At the r2SCAN level, Zr₄In₂BO (P-3m1) shows a bulk resistivity at room temperature of 68.9 uOhm cm. According to PBEsol, TaMoB₂ (Amm2) has a bulk resistivity at room temperature of 14.2 uOhm cm. At the PBEsol level, Sr₃InO (Pm-3m) (under biaxial strain of +2% in the (001) plane) shows a bulk resistivity at room temperature of 88.5 uOhm cm. According to r2SCAN, YScSi (P4/nmm) has a bulk resistivity at room temperature of 69.3 uOhm cm. At the PBEsol level, YTaB4 (P6/mmm) (on the lattice of YVB4) shows a bulk resistivity at room temperature of 6.0 uOhm cm. At the PBEsol level, HfTi₂Al₄ (I4/mmm) shows a bulk resistivity at room temperature of 31.6 uOhm cm. According to r2SCAN, PtAg₅ (P-6m2) has a bulk resistivity at room temperature of 2.8 uOhm cm. According to PBEsol, MgLaScIn (F-43m) has a bulk resistivity at room temperature of 60.8 uOhm cm. According to PBEsol, Pd (Fm-3m) has a bulk resistivity at room temperature of 8.0 uOhm cm. When Pd (Fm-3m) is measured, the resistivity is 10.8 μΩ cm (bulk value). At the PBEsol level, HfZrSnC (P-3m1) (remark: doubtful) shows a bulk resistivity at room temperature of 17.3 uOhm cm. At the r2SCAN level, YCuAs (P6₃/mmc) shows a bulk resistivity at room temperature of 38.4 uOhm cm. At the r2SCAN level, W₂Nb₂CN₃ (Amm2) (lattice parameters set to Ta₂Nb₂CN₃ values) shows a bulk resistivity at room temperature of 20.1 uOhm cm.